Computed values

Calculations on an O atom (bonded to 1 Ga and 2 Zn; 2.86 Å from the defect) at an O vacancy holding one H (charge +1; as H on metal; the missing O was bonded to 1 In and 3 Zn; nearest metals Zn at 1.8 Å, In at 2.1 Å, Zn at 2.3 Å, Zn at 2.5 Å and Zn at 3.6 Å) in amorphous multicomponent oxide with In, Ga and Zn cations in a mole ratio of 1:1:2 with HSE06 on r2SCAN geometries (remark: such values missed their lab check; a learned potential made the glass) yield a ¹⁷O quadrupole coupling C_Q (eQV_zz/h) of 5.47 MHz. With LAK on r2SCAN geometries, we obtain for an O atom (neighbours Ga at 1.85 Å (which has 4 O), In at 2.06 Å (4 O), In at 2.14 Å (5 O); 2.52 Å from the defect) at an O vacancy (charge 0; the missing O was bonded to 4 In; nearest metals In at 1.8 Å, In at 2.2 Å, In at 2.3 Å, In at 2.5 Å and In at 3.7 Å) in amorphous multicomponent oxide with In, Ga and Zn cations in a mole ratio of 5:1:3 (remark: such values missed their lab check; a learned potential made the glass) a ¹⁷O quadrupole coupling C_Q (eQV_zz/h) of 5.84 MHz and a quadrupolar asymmetry parameter ηQ of 0.33. With HSE06 on r2SCAN geometries, we obtain for an O atom (bonded to 3 Ga; 2.82 Å from the defect) at an O vacancy holding one H (charge -1; as H on metal; the missing O was bonded to 3 In and 1 Ga; nearest metals Ga at 1.9 Å, In at 2.6 Å, In at 2.7 Å, In at 3.1 Å and Ga at 3.2 Å) in amorphous InGaZnO4 of low density (5.53 g/cm³) (remark: such values missed their lab check; a learned potential made the glass; metals trap two of the electrons, and in HSE06 such forms are almost never as stable as charge +1; includes a lasting rearrangement of the glass) a ¹⁷O quadrupole coupling C_Q (eQV_zz/h) of 6.00 MHz. Calculations on an O atom (bonded to 4 In at 2.10 to 2.37 Å) in amorphous multicomponent oxide with In, Ga and Zn cations in a mole ratio of 3:1:1 (defect-free, quenched sample 3) with LAK on r2SCAN geometries (remark: such values missed their lab check; a learned potential made the glass) yield a ¹⁷O quadrupole coupling C_Q (eQV_zz/h) of 1.76 MHz. Calculations on an O atom (bonded to 4 In; 2.94 Å from the defect) at interstitial H (charge +1; as a hydroxyl; nearest metals In at 2.6 Å, Ga at 2.6 Å, In at 2.7 Å, Ga at 2.7 Å and Ga at 3.0 Å) in amorphous multicomponent oxide with In, Ga and Zn cations in a mole ratio of 2:2:1 with r²SCAN (remark: such values missed their lab check; a learned potential made the glass) yield a ¹⁷O quadrupole coupling C_Q (eQV_zz/h) of 3.15 MHz and a quadrupolar asymmetry parameter ηQ of 0.86. With r²SCAN, we obtain for an O atom (bonded to 3 In and 1 Ga at 1.89 to 2.33 Å) in a-InGaO (In:Ga = 3:1) (defect-free, quenched sample 3) (remark: such values missed their lab check; a learned potential made the glass) a ¹⁷O quadrupole coupling C_Q (eQV_zz/h) of 2.18 MHz and a quadrupolar asymmetry parameter ηQ of 0.35. Calculations on an O atom (bonded to 2 In, 1 Ga and 1 Zn; 2.89 Å from the defect) at an O vacancy holding two H (charge +2; as one H on metal and a hydroxyl; the missing O was bonded to 1 In, 1 Ga and 1 Zn; nearest metals Zn at 1.7 Å, Ga at 2.0 Å, In at 2.8 Å, Zn at 3.3 Å and Zn at 3.3 Å) in amorphous In-Ga-Zn oxide (In:Ga:Zn = 5:1:6) with LAK on r2SCAN geometries (remark: such values missed their lab check; a learned potential made the glass) yield a ¹⁷O quadrupole coupling C_Q (eQV_zz/h) of 3.04 MHz. With LAK on r2SCAN geometries, we obtain for an O atom (bonded to 1 In, 1 Ga and 1 Zn; 3.90 Å from the defect) at an O vacancy (charge 0; the missing O was bonded to 2 In and 2 Zn; nearest metals Zn at 1.6 Å, Zn at 1.9 Å, In at 2.1 Å, In at 2.5 Å and Ga at 3.4 Å) in amorphous multicomponent oxide with In, Ga and Zn cations in a mole ratio of 2:1:1 (remark: such values missed their lab check; a learned potential made the glass; the sign means little, as η is near 1) a ¹⁷O quadrupole coupling C_Q (eQV_zz/h) of 3.93 MHz. With r²SCAN, we obtain for an O atom (bonded to 4 Zn; 3.47 Å from the defect) at interstitial H (charge +1; as a hydroxyl; nearest metals Zn at 2.4 Å, Zn at 2.5 Å, Zn at 2.6 Å, Zn at 2.6 Å and Zn at 2.7 Å) in amorphous In-Zn oxide (In:Zn = 1:5) (remark: such values missed their lab check; a learned potential made the glass; includes a lasting rearrangement of the glass; the sign means little, as η is near 1) a ¹⁷O quadrupole coupling C_Q (eQV_zz/h) of -0.92 MHz and a quadrupolar asymmetry parameter ηQ of 1. Calculations on an O atom (bonded to 1 Ga and 1 Zn; to 1 Ga and 2 Zn without the defect; 1.53 Å from the defect) at interstitial H (charge +1; as a hydroxyl; nearest metals Zn at 2.5 Å, Zn at 2.7 Å, In at 2.7 Å, Zn at 2.7 Å and Ga at 2.8 Å) in amorphous multicomponent oxide with In, Ga and Zn cations in a mole ratio of 1:3:6 with r²SCAN (remark: such values missed their lab check; a learned potential made the glass; includes a lasting rearrangement of the glass; the sign means little, as η is near 1) yield a ¹⁷O quadrupole coupling C_Q (eQV_zz/h) of 4.14 MHz and a quadrupolar asymmetry parameter ηQ of 0.94.